Simulation summary

| Crystal | Symmetry | Case | Theory | Remark | Result |
|---|---|---|---|---|---|
| Al4BSb5 | R3m | - | LAK | doubtful: it includes the strain energy of another functional's geometry | formation enthalpy 0.00 eV atom⁻¹ |
| zirconium(IV) sulfide (ZrS2) | No. 166 | +1% biaxial strain parallel to (0001), zero out-of-plane strain | PET-OMAD-S+D3(BJ) (machine-learned potential) | - | lowest optical-branch frequency at the BZ center (negative for an imaginary mode) 26.37 cm^-1 |
| BiSbSTe2 | No. 12 | - | rVV10 | - | formation enthalpy -0.23 eV atom⁻¹ |
| Cs2RbAsF6 | No. 225 | - | HSE06 | - | theoretical Eg^dir 5.861 eV |
| Ti2NP | No. 160 | - | r2SCAN | - | ρ_calc 4.814 g/cm³; mean nearest-neighbor separation 2.216 angstrom; cell length a 3.133 angstrom; c 17.13 angstrom; mean distance d_avg of the 6 nearest atoms from the P site 2.495 angstrom |
| Rb2MgZnSTe2 | Cm | - | LDA | doubtful: it includes the strain energy of another functional's geometry | formation enthalpy -0.99 eV atom⁻¹ |
| V2RhC | No. 194 | - | r2SCAN | - | cell length a 2.853 angstrom; c 12.89 angstrom; ρ_calc 7.924 g/cm³; mean nearest-neighbor separation 2.165 angstrom |
| Ag2Zn2AlGaSe6 | P1 | - | PET-MAD-S 1.6 (machine-learned potential) | - | isotropic shear modulus μ (Hill approximation) 20.68 GPa; Young's modulus E in the Hill approximation 55.18 GPa; Voigt-Reuss-Hill Poisson ratio ν_VRH 0.334; aggregate compressional wave velocity VP 3.967 km/s; aggregate shear-wave velocity VS 1.981 km/s; θD from the mean sound velocity 229.2 K |
| Ag2CdGeS2Te2 | No. 42 | - | PET-OMat-S (machine-learned potential) | - | bulk elastic modulus 43 GPa |
| Ag2PbI4 | No. 12 | - | GFN1-xTB (tight binding) | doubtful: it relaxed to a cell whose proportions differ from the given one's by over 8% | theoretical energy gap 2.88 eV |
| Ta2CrIr | No. 123 | - | HSE06 | - | formation enthalpy -0.22 eV atom⁻¹ |
| Zn7Al | Fm-3m | - | LAK | - | average DOS within approximately ±0.2 eV of the Fermi level 0.264 states/eV per atom |